{"formula": "Li5Ag4CuSc6In4O20", "sg": "C2/m", "xc": "r2SCAN", "theoretical min. direct gap [eV]": 2.31}
{"formula": "W7PoO24", "sg": "P1, #1", "xc": "HSE06", "heat of formation [eV per atom]": -1.9}
{"formula": "ordered RbKHg0.75Cd0.25Te(201) slab", "sg": "P4mm, #99", "xc": "r2SCAN+rVV10", "surface energy σ [J m-2]": 0.3}
{"formula": "ScNiAl", "sg": "P-62m", "xc": "r2SCAN", "bulk modulus B0 [GPa]": 117}
{"formula": "Au3InSb2", "sg": "I4/mmm", "case": "neutral In vacancy", "xc": "r2SCAN", "vacancy-induced change in total magnetic moment [μ_B]": 0.00}
{"formula": "CoZr2N2Se2", "sg": "R-3m, #166", "xc": "r2SCAN", "ρ [g/cm3]": 6.37, "signed distance to the hull of all other phases (positive above) [meV per atom]": 49, "E_coh [eV per atom]": 5.78}
{"formula": "Ta10NbPd", "sg": "P4/mmm, #123", "case": "element: Pd", "xc": "r2SCAN", "surface energy γ of the lowest-energy face in its most stable termination [J m-2]": 1.89, "work function of the most stable termination of the lowest-energy surface [eV]": 4.11, "palladium share of the lowest-energy facet viewed down the surface normal [%]": 96}
{"formula": "SrCa3CdO5", "sg": "Immm, #71", "xc": "r2SCAN", "heat of formation [eV per atom]": -2.7}
{"formula": "tantalum pentoxide", "sg": "Pmmn, #59", "xc": "r2SCAN", "bulk modulus B0 [GPa]": 215}
{"formula": "CsBiO3", "sg": "Fd-3m", "xc": "HSE06", "theoretical VBM–CBM gap [eV]": 0.6}
{"formula": "CaMgGa4Te8", "sg": "P-4, #81", "xc": "r2SCAN", "ρ [g/cm3]": 4.70, "signed distance to the hull of all other phases (positive above) [meV per atom]": 58, "E_coh [eV per atom]": 3.04}
{"formula": "AgCu2Ga3O6", "sg": "P-3m1, #164", "xc": "DD-r2SCANH with spin-orbit coupling", "DD-r2SCANH minimum direct gap minus fundamental gap [eV]": 1.28}